## gaseous WOI3, 10 Pa in 100 Pa of N2
unimolecular rate theory on ωB97M-V//PBE0-D3(BJ) results
remark: this method missed its lab check on main-group rates
log10 of the upper-bound overall first-order rate of one-step unimolecular decomposition in s⁻¹ at 100 °C: -14.7
log10 of the upper-bound overall first-order rate of one-step unimolecular decomposition in s⁻¹ at 200 °C: -8.7
log10 of the upper-bound overall first-order rate of one-step unimolecular decomposition in s⁻¹ at 300 °C: -5.1
log10 of the upper-bound overall first-order rate of one-step unimolecular decomposition in s⁻¹ at 400 °C: -2.5
lower-limit temperature for total one-step unimolecular decomposition at 0.01 s⁻¹: 430 °C

## gaseous Ru(CH2CHCHCH2)(CO)3, 10 Pa in 100 Pa of N2
unimolecular rate theory on ωB97M-V//PBE0-D3(BJ) results
remark: this method missed its lab check on main-group rates
log10 of the upper-bound overall first-order rate of one-step unimolecular decomposition in s⁻¹ at 100 °C: -3.8
log10 of the upper-bound overall first-order rate of one-step unimolecular decomposition in s⁻¹ at 200 °C: 0.9
log10 of the upper-bound overall first-order rate of one-step unimolecular decomposition in s⁻¹ at 300 °C: 3.8
log10 of the upper-bound overall first-order rate of one-step unimolecular decomposition in s⁻¹ at 400 °C: 5.4
lower-limit temperature for total one-step unimolecular decomposition at 0.01 s⁻¹: 135 °C

## gaseous SiCl3N(CH3)2, 10 Pa in 100 Pa of N2
unimolecular rate theory on PBE0-D3(BJ) results
remark: the same calculation in ωB97M-V missed its lab check on main-group rates
log10 of the upper-bound overall first-order rate of one-step unimolecular decomposition in s⁻¹ at 100 °C: -29.9
log10 of the upper-bound overall first-order rate of one-step unimolecular decomposition in s⁻¹ at 200 °C: -19.5
log10 of the upper-bound overall first-order rate of one-step unimolecular decomposition in s⁻¹ at 300 °C: -12.7
log10 of the upper-bound overall first-order rate of one-step unimolecular decomposition in s⁻¹ at 400 °C: -7.9
lower-limit temperature for total one-step unimolecular decomposition at 0.01 s⁻¹: 585 °C

## gaseous EtCpH, 10 Pa in 100 Pa of N2, EtCpH: 1-ethylcyclopentadiene
unimolecular rate theory on PBE0-D3(BJ) results
remark: the same calculation in ωB97M-V missed its lab check on main-group rates; faster routes may be missing
log10 of the upper-bound overall first-order rate of one-step unimolecular decomposition in s⁻¹ at 100 °C: -20.2
log10 of the upper-bound overall first-order rate of one-step unimolecular decomposition in s⁻¹ at 200 °C: -11.9
log10 of the upper-bound overall first-order rate of one-step unimolecular decomposition in s⁻¹ at 300 °C: -6.5
log10 of the upper-bound overall first-order rate of one-step unimolecular decomposition in s⁻¹ at 400 °C: -2.7
lower-limit temperature for total one-step unimolecular decomposition at 0.01 s⁻¹: 425 °C

## gaseous Al(EtCp), 10 Pa in 100 Pa of N2
unimolecular rate theory on CCSD(T)//PBE0-D3(BJ) results
remark: the same calculation in ωB97M-V missed its lab check on main-group rates
log10 of the upper-bound overall first-order rate of one-step unimolecular decomposition in s⁻¹ at 100 °C: -20.8
log10 of the upper-bound overall first-order rate of one-step unimolecular decomposition in s⁻¹ at 200 °C: -12.6
log10 of the upper-bound overall first-order rate of one-step unimolecular decomposition in s⁻¹ at 300 °C: -7.2
log10 of the upper-bound overall first-order rate of one-step unimolecular decomposition in s⁻¹ at 400 °C: -3.4
lower-limit temperature for total one-step unimolecular decomposition at 0.01 s⁻¹: 450 °C

## gaseous CH3C(CH2)NC(CH3)NCCH2, 10 Pa in 100 Pa of N2
unimolecular rate theory on PBE0-D3(BJ) results
remark: the same calculation in ωB97M-V missed its lab check on main-group rates; faster routes may be missing
log10 of the upper-bound overall first-order rate of one-step unimolecular decomposition in s⁻¹ at 100 °C: -14.1
log10 of the upper-bound overall first-order rate of one-step unimolecular decomposition in s⁻¹ at 200 °C: -6.9
log10 of the upper-bound overall first-order rate of one-step unimolecular decomposition in s⁻¹ at 300 °C: -2.3
log10 of the upper-bound overall first-order rate of one-step unimolecular decomposition in s⁻¹ at 400 °C: 1.0
lower-limit temperature for total one-step unimolecular decomposition at 0.01 s⁻¹: 305 °C

## gaseous Ru(PF3)5, 10 Pa in 100 Pa of N2
unimolecular rate theory on PBE0-D3(BJ) results
remark: the same calculation in ωB97M-V missed its lab check on main-group rates
log10 of the upper-bound overall first-order rate of one-step unimolecular decomposition in s⁻¹ at 100 °C: -6.5
log10 of the upper-bound overall first-order rate of one-step unimolecular decomposition in s⁻¹ at 200 °C: -0.9
log10 of the upper-bound overall first-order rate of one-step unimolecular decomposition in s⁻¹ at 300 °C: 2.7
log10 of the upper-bound overall first-order rate of one-step unimolecular decomposition in s⁻¹ at 400 °C: 5.2
lower-limit temperature for total one-step unimolecular decomposition at 0.01 s⁻¹: 175 °C

## gaseous TaF5, 10 Pa in 100 Pa of N2
unimolecular rate theory on PBE0-D3(BJ) results
remark: the same calculation in ωB97M-V missed its lab check on main-group rates; faster routes may be missing
log10 of the upper-bound overall first-order rate of one-step unimolecular decomposition in s⁻¹ at 100 °C: -61.4
log10 of the upper-bound overall first-order rate of one-step unimolecular decomposition in s⁻¹ at 200 °C: -44.6
log10 of the upper-bound overall first-order rate of one-step unimolecular decomposition in s⁻¹ at 300 °C: -33.7
log10 of the upper-bound overall first-order rate of one-step unimolecular decomposition in s⁻¹ at 400 °C: -26.1

## gaseous NbBr3, 10 Pa in 100 Pa of N2
unimolecular rate theory on CCSD(T)//PBE0-D3(BJ) results
remark: the same calculation in ωB97M-V missed its lab check on main-group rates
log10 of the upper-bound overall first-order rate of one-step unimolecular decomposition in s⁻¹ at 100 °C: -34.5
log10 of the upper-bound overall first-order rate of one-step unimolecular decomposition in s⁻¹ at 200 °C: -24.6
log10 of the upper-bound overall first-order rate of one-step unimolecular decomposition in s⁻¹ at 300 °C: -18.2
log10 of the upper-bound overall first-order rate of one-step unimolecular decomposition in s⁻¹ at 400 °C: -13.8

## gaseous NbI5, 10 Pa in 100 Pa of N2
unimolecular rate theory on r²SCAN-D4//PBE0-D3(BJ) results
remark: the same calculation in ωB97M-V missed its lab check on main-group rates
log10 of the upper-bound overall first-order rate of one-step unimolecular decomposition in s⁻¹ at 100 °C: -3.0
log10 of the upper-bound overall first-order rate of one-step unimolecular decomposition in s⁻¹ at 200 °C: 0.4
log10 of the upper-bound overall first-order rate of one-step unimolecular decomposition in s⁻¹ at 300 °C: 2.3
log10 of the upper-bound overall first-order rate of one-step unimolecular decomposition in s⁻¹ at 400 °C: 3.6
lower-limit temperature for total one-step unimolecular decomposition at 0.01 s⁻¹: 125 °C

## gaseous TiBr3, 10 Pa in 100 Pa of N2
unimolecular rate theory on ωB97M(2)//PBE0-D3(BJ) results
remark: the same calculation in ωB97M-V missed its lab check on main-group rates
log10 of the upper-bound overall first-order rate of one-step unimolecular decomposition in s⁻¹ at 100 °C: -36.4
log10 of the upper-bound overall first-order rate of one-step unimolecular decomposition in s⁻¹ at 200 °C: -26.1
log10 of the upper-bound overall first-order rate of one-step unimolecular decomposition in s⁻¹ at 300 °C: -19.4
log10 of the upper-bound overall first-order rate of one-step unimolecular decomposition in s⁻¹ at 400 °C: -14.8

## gaseous AlCpCl2, 10 Pa in 100 Pa of N2
unimolecular rate theory on CCSD(T)//PBE0-D3(BJ) results
remark: the same calculation in ωB97M-V missed its lab check on main-group rates
log10 of the upper-bound overall first-order rate of one-step unimolecular decomposition in s⁻¹ at 100 °C: -27.5
log10 of the upper-bound overall first-order rate of one-step unimolecular decomposition in s⁻¹ at 200 °C: -17.6
log10 of the upper-bound overall first-order rate of one-step unimolecular decomposition in s⁻¹ at 300 °C: -11.2
log10 of the upper-bound overall first-order rate of one-step unimolecular decomposition in s⁻¹ at 400 °C: -6.7
lower-limit temperature for total one-step unimolecular decomposition at 0.01 s⁻¹: 555 °C